Calculated properties

| formula | symmetry | system | theory | remark | substitutional energy [eV] |
|---|---|---|---|---|---|
| orthorhombic Nb-Pt compound NbPt2 | Immm, no. 71 | Ag substitutional on Nb, 1 out of 9 | HSE | doubtful: it includes the strain energy of another functional's geometry | 3.1 |
| famatinite (Cu3SbS4) | - | Ru substitutional on Sb, 1 out of 4 | HSE | - | 0.6 |
| Cr3Ge | Pm-3n | Al substituting for Cr, 1 in 24 | r²SCAN | - | 0.5 |
| monoclinic Ba-Pd-Ag compound Ba3Pd7Ag2 | C2/m, no. 12 | In substitutional on Ag, 1 out of 6 | r²SCAN | - | -0.7 |
| triclinic ordered PbZnSe1.6Te0.4 | P1, no. 1 | As substitutional on Se (site 8 of 8), 1 out of 16 | GGA-PBEsol | doubtful: it relaxed to a cell whose proportions differ from the given one's by over 8% | 1.6 |
| orthorhombic IrWO5 (iridium tungsten oxide) | Amm2, no. 38 | N substitutional on O (next to 2 Ir and 1 W), 1 out of 20 | r²SCAN | doubtful | 2.7 |
| tetragonal Rh-Pt-Zn compound RhPt3Zn4 | P4/mmm, no. 123 | Ga substitutional on Zn, 1 out of 16 | SOGGA | - | -0.5 |
| tetragonal Ba-Pt-Cd compound BaPt2Cd4 | P42/mnm, no. 136 | Hg substitutional on Cd, 1 out of 16 | HSE | - | 0.1 |
| cubic Fr2AgInCl6 (francium silver indium chloride) | Fm-3m, no. 225 | O substitutional on Cl, 1 out of 24 | r²SCAN | - | 2.5 |
| triclinic Sb2S3 (antimony trisulfide) | P-1, no. 2 | Br substitutional on S (site 1 of 6), 1 out of 24 | TM | doubtful: it includes the strain energy of another functional's geometry | 0.4 |
| AlSb (aluminum antimonide) | - | Pt substitutional on Al, 1 out of 27 | SevenNet-l3i5+D3(BJ) (machine-learned potential) | - | 0.0 |
| tetragonal RhNiSi2 (rhodium nickel silicide) | P4mm, no. 99 | Cu substitutional on Ni, 1 out of 8 | r²SCAN | - | 0.7 |
| cubic Sc-Ir-Co-Ga compound ScIrCoGa | F-43m, no. 216 | La substitutional on Sc, 1 out of 8 | r²SCAN | doubtful | 2.9 |
| MnGaGe | P4/nmm | In substituting for Ga, 1 in 8 | GGA-PBEsol | - | 0.7 |
| MoPt2-type WPt2 | - | Ag substitutional on W, 1 out of 9 | r²SCAN | doubtful | 1.7 |
| monoclinic Ag2HgSnSe2Te2 | C2, no. 5 | Cu substitutional on Ag, 1 out of 8 | MACE-MPA-0+D3(BJ) (machine-learned potential) | - | -0.1 |
| orthorhombic Cd2OS | Pnma, no. 62 | Hg substitutional on Cd (4-fold site), 1 out of 16 | GAM | doubtful: it includes the strain energy of another functional's geometry | 1.6 |
| ilmenite-type ZnGeO3 | R-3 | Ni substituting for Ge, 1 in 8 | r2SCAN+rVV10 | - | 2.9 |
| tetragonal ordered In0.5Ga0.5P0.5Sb0.5 | P-4m2, no. 115 | Si substitutional on Sb (next to 4 Ga), 1 out of 8 | HSE | doubtful: it includes the strain energy of another functional's geometry | 1.1 |
| tetragonal Ce-Zn-Al compound CeZn2Al2 | I4/mmm, no. 139 | Cd substitutional on Zn, 1 out of 10 | GGA-PBEsol | - | 0.6 |
| tetragonal Ta-Nb-W compound TaNb2W5 | I4/mmm, no. 139 | Mo substitutional on Ta, 1 out of 4 | r2SCAN-L | - | 0.1 |
| rhombohedral Pd3S8 (palladium sulfide) | R-3, no. 148 | P substitutional on S (4-fold site), 1 out of 24 | DFT-LDA | doubtful: it includes the strain energy of another functional's geometry | -0.2 |
| monoclinic W5Si3 (pentatungsten trisilicide) | C2/c, no. 15 | In substitutional on W (6-fold site), 1 out of 20 | r²SCAN | - | 3.1 |
| NbW2C3 | P-6m2 | S substituting for C (next to 6 W), 1 in 12 | GGA-PBEsol | - | -0.2 |
| anti-NiAs-type niobium nitride | - | Pd substitutional on Nb, 1 out of 18 | PET-OMat-S (machine-learned potential) | - | 3.6 |
| VPd3 | Pm-3m | Pb substituting for V, 1 in 8 | MS-B86bl | not the ground state; doubtful: it includes the strain energy of another functional's geometry | 0.2 |
| InAs (indium arsenide) | - | Re substitutional on In, 1 out of 16 | DFT-LDA | doubtful: it includes the strain energy of another functional's geometry | 3.0 |
| chalcopyrite zinc germanium phosphide | I-42d, no. 122 | Ni substitutional on Zn, 1 out of 8 | SevenNet-0+D3(BJ) (machine-learned potential) | - | 0.2 |
| YCu6Ga6 | C2/m | Hg substituting for Ga (site 3 of 3), 1 in 12 | HSE | - | 0.7 |
| tetragonal Ca2Pd3AuSi4 (calcium palladium gold silicide) | P-4m2, no. 115 | Cu substitutional on Au, 1 out of 4 | r2SCAN+SOC | - | 0.3 |
| HfW3N2 | P4mm | O substituting for N (next to 4 Hf and 2 W), 1 in 8 | HSE | - | -1.4 |
| 2H-tungsten ditelluride | - | Bi substitutional on Te, 1 out of 16 | PET-OMAD-S (machine-learned potential) | doubtful: it includes the strain energy of another functional's geometry | 1.0 |